According to r2SCAN, Y6PdAs2Se3 in C2/m, no. 12 has an interband contribution to ε2 at 3 eV of 6.2 and an interband contribution to ε2 at 5 eV of 7.8.
At the r2SCAN level, the Ti-Rh-Sn compound Ti3Rh2Sn3 in P-62m, no. 189 shows an interband contribution to ε2 at 3 eV of 20 and an interband contribution to ε2 at 5 eV of 8.6.
At the r2SCAN level, CaCrCoP2 in I-4m2 shows a first-neighbor distance r(Co–P) of 2.27 angstrom, a first-neighbor distance r(Cr–P) of 2.27 angstrom and a first-neighbor distance r(Ca–P) of 3.10 angstrom.
According to r2SCAN, Mg8Zn2In in C2/m has an electric field gradient Vzz at Zn of 3.32 ×10²¹ V/m², an asymmetry parameter of the electric field gradient at Zn of 0.39, an unsigned quadrupole coupling constant (QCC) of Zn of 9.78 MHz, a highest ν_NQR(Zn) of 2.85 MHz, an electric field gradient Vzz at In of 5.36 ×10²¹ V/m² and an asymmetry parameter of the electric field gradient at In of 0.36.
At the HSE06 level, Li8AmO6 (lithium americium oxide) in R-3, no. 148 shows a calculated bandgap energy of 2.59 eV.
According to r2SCAN+U, SrCo(SeO4)2 in R-3, no. 148 has a density of states effective mass for electrons of 0.33 m_e, a 300 K effective density of conduction-band states NC of 4.7e+18 per cm³, a spacing of the two lowest conduction bands in the spin channel of the CBM of 0.52 eV, an opposite-spin CB edge relative to the overall CB minimum of 0.08 eV, a hole effective mass of 5.6 m_e and a hole density-of-states effective mass of 9.2 m_e.
According to r2SCAN, Sc3Zr2NbN6 in C2/m has a L* of 82, a CIELAB red-green coordinate a* of 3, a b* value of 52 and a CIELAB chroma of 52.
At the r2SCAN level, the Y-Mg-Ni compound Y4Mg3Ni2 in P2/m, no. 10 shows a distance between nearest nickel atoms of 2.45 angstrom, a first-neighbor distance r(Y–Ni) of 2.69 angstrom, a first-neighbor distance r(Mg–Ni) of 2.99 angstrom and a distance between nearest magnesium atoms of 3.07 angstrom.
At the r2SCAN level, the La-Mg-Ag compound La2Mg6Ag in C2/m, no. 12 shows a DOS at the Fermi level of 0.49 per eV per atom.
At the r2SCAN level, La2NiPdSi4 (lanthanum nickel palladium silicide) in Amm2, no. 38 shows a ratio of absorption cross-section to particle volume for a small sphere suspended in water at wavelengths of 400 to 700 nm of 17 μm²/μm³ and a ratio of absorption cross-section to particle volume for a small sphere suspended in water at wavelengths of 700 to 1350 nm of 6.7 μm²/μm³.
According to r2SCAN, Na3BiPu2S6 (sodium bismuth plutonium sulfide) in C2/m, no. 12 has a ΔEf of -1.59 eV/atom.
At the r2SCAN+rVV10 level, C6H9IS3 in P-1 shows a B/G ratio of 2.67, a speed of sound (longitudinal) of 2.85 km s⁻¹, a shear-wave speed cs of 1.43 km s⁻¹, an average sound velocity of 1.60 km s⁻¹, a Debye characteristic temperature of 200 K and a minimum lattice thermal conductivity of 0.56 W/(m·K).